First-principles data

1. PtNi [R-3m]: DFT (r2SCAN) unit cell dimension a 2.700 angstrom, lattice constant c 12.71 angstrom, theoretical density 15.75 g/cc, average nearest-neighbor distance ⟨dNN⟩ 2.631 angstrom, shortest Ni nearest-neighbour distance 2.631 angstrom, maximum first-shell bond length around nickel 2.700 angstrom